{"formula": "PbI₂", "sg": "P6̄2m", "xc": "r²SCAN+rVV10", "lowest optical phonon frequency [cm⁻¹]": -41, "highest vibrational frequency [cm⁻¹]": 120}
{"formula": "CaTiF₆", "sg": "Fm3̄m", "xc": "r²SCAN, of the electrons alone, at long wavelengths", "RI": 1.430, "refractive index anisotropy (Δn)": 0.000}
{"formula": "Sr₃As₂O₃Te₃", "sg": "R3m", "case": "start: r²SCAN", "xc": "GW (G0W0@r²SCAN)", "calculated electronic band gap [eV]": 1.65}
{"formula": "SrAg₂Sn₂Te₄", "sg": "R3̄m", "xc": "r²SCAN+rVV10", "static relative permittivity": 60.7}
{"formula": "Ti₂MoAu", "sg": "Fm3̄m", "xc": "the learned potential PET-MAD, at its own relaxed structure and not DFT's", "mean atomic volume of the MLFF-optimized structure [Å^3/atom]": 16.00, "E_f (MLIP energies, MLIP-relaxed geometries) [eV/atom]": -0.318, "machine-learned force field energy above the hull of competing phases at MLFF-optimised geometries [meV per atom]": 90}
{"formula": "RePt₆Cu₂", "sg": "P3̄m1", "xc": "r²SCAN+rVV10", "volume per atom [Å^3/atom]": 14.3}
{"formula": "KNO2F(NO3)", "sg": "Amm2", "xc": "HSE06", "calculated smallest direct gap [eV]": 3.91}
{"formula": "Cs₂Na₂H₃F", "sg": "P4/nmm", "xc": "HSE06", "calculated smallest direct gap [eV]": 4.17}
{"formula": "SrAcAlO₄", "sg": "C2/m", "xc": "a symmetry test for piezoelectricity", "maximum piezoelectric energy-harvesting FOM (e31,f)²/(ε_0ε_r) [GPa]": 0.0, "hydrostatic piezoelectric coefficient d_h [pC/N]": 0.0, "maximum shear piezoelectric coefficient [pC/N]": 0.0, "highest piezoelectric coupling k² for thickness-shear vibration [%]": 0.0}
{"formula": "SrLaGaO₄", "sg": "I4mm", "xc": "r2SCAN", "D_calc [g cm⁻³]": 6.42, "decomposition energy (negative if stable) [meV per atom]": -5, "cohesion energy [eV/atom]": 5.84, "measured": "SrLaGaO4 (K2NiF4 type, I4/mmm): density 6.388 g/cm³"}
{"formula": "InGaS2", "sg": "P-1", "xc": "r²SCAN+rVV10", "E_f [eV/atom]": -0.69}
{"formula": "BiSn₂Te₂", "sg": "R3m", "xc": "r2SCAN", "E_f [eV/atom]": -0.07}
{"formula": "HoCuSnCl₆", "sg": "P3", "xc": "r2SCAN", "volume per atom [Å^3/atom]": 27.6}
{"formula": "ScAlSi", "sg": "Cmcm", "xc": "PBEsol with the coupling to phonons", "Sommerfeld coefficient [mJ/(mol K²)]": 2.95}
{"formula": "zinc-blende ZnS", "sg": "F4̄3m", "case": "temperature: 300, bands: hse06, carriers: holes, doping: 19", "xc": "phonons at Γ and the response to a field (r²SCAN)", "DC dielectric constant specified in the AMSET settings": 8.5, "effective polar optical phonon energy [meV]": 42}
{"formula": "Sr₃NbAs₃O", "sg": "Pnma", "xc": "r²SCAN+rVV10", "calculated Kane energy at the minimum direct band gap [eV]": 0.15}
{"formula": "SrSn₂GeSe₄", "sg": "Cmmm", "xc": "r²SCAN+rVV10", "D_calc [g cm⁻³]": 5.56, "decomposition energy (negative if stable) [meV per atom]": 97, "cohesion energy [eV/atom]": 3.78, "density of states at the Fermi level [per eV per atom]": 0.00}
{"formula": "TaWAs4", "sg": "Cm", "case": "wavelength: 633, thickness: 10", "xc": "r²SCAN, from the optical spectrum", "plasma frequency of the Drude term [eV]": 3.30}
{"formula": "Ba₂ZnF₆", "sg": "I4/mmm", "xc": "r2SCAN", "electronic contribution to the dielectric constant": 2.52, "lowest Γ-point optical vibrational wavenumber [cm⁻¹]": 69, "maximum phonon frequency ω_max at Γ (with NAC) [cm⁻¹]": 502}
{"formula": "12R-Cs₂NaAlF₆", "xc": "r2SCAN", "D_calc [g cm⁻³]": 4.37, "decomposition energy (negative if stable) [meV per atom]": -28, "cohesion energy [eV/atom]": 4.57}
{"formula": "KScS₂", "sg": "R3̄m", "xc": "r2SCAN", "electronic contribution to the dielectric constant": 5.11, "lowest Γ-point optical vibrational wavenumber [cm⁻¹]": 118, "maximum phonon frequency ω_max at Γ (with NAC) [cm⁻¹]": 375}
{"formula": "As2Te2S", "sg": "R-3m", "xc": "r²SCAN, of the electrons alone", "refractive index anisotropy (Δn)": 2.096, "RI": 5.310}
{"formula": "PdPtSi", "sg": "I-4m2", "xc": "isotropic Eliashberg theory in PBEsol", "superconducting T_c within the isotropic approximation to Eliashberg theory [K]": 0.0}
{"formula": "InSeCl", "sg": "Pmn2₁", "xc": "r²SCAN+rVV10", "net spin moment [μB/atom]": 0.00}